Simulation summary

Calculations on FrAlTe$_{2}$ (space group C2/c) with r2SCAN+rVV10 yield a mean atoms-in-molecules (AIM) basin volume for Fr of 46.2 Å^3, a mean atoms-in-molecules (AIM) basin volume for Al of 8.0 Å^3 and a mean atoms-in-molecules (AIM) basin volume for Te of 55.2 Å^3.

Calculations on C$_{18}$H$_{19}$BrO$_{2}$ (space group P2$_{1}$) with r2SCAN+rVV10 yield a mean atoms-in-molecules (AIM) basin volume for C of 8.8 Å^3, a mean atoms-in-molecules (AIM) basin volume for H of 6.5 Å^3, a mean atoms-in-molecules (AIM) basin volume for O of 15.9 Å^3 and a mean atoms-in-molecules (AIM) basin volume for Br of 38.8 Å^3.